With r2SCAN-L, we obtain for CoFe$_{3}$Nb$_{2}$ in R-3m a theoretical E$_{g}$ of 0.00 eV.